Task: estimate the r²SCAN+rVV10 result for the reaction O-H* + HfCp(NMe2)3 → O-Hf(C5H5)(NMe2)2* + HNMe2 (HfCp(NMe2)3 = (cyclopentadienyl)tris(dimethylamido)hafnium) at a full inhibitor layer of (dimethylamino)trimethylsilane (bound by SiMe3(NMe2) + H* → SiC3H9* + C2H7N; 2.5 per nm²) on amorphous HfO2 with 6.7×10¹⁴ OH/cm² (A = 1.19 nm² per cell) (remark: a surface atom is drawn up, over an unknown barrier; an unconfirmed saddle; one patch of a glass that a learned potential made).
Answer: reacting H-N distance at the transition state 1.46 Å, reacting Hf-O distance at the transition state 2.29 Å, reacting O-H distance at the transition state 1.10 Å and reacting Hf-N distance at the transition state 2.25 Å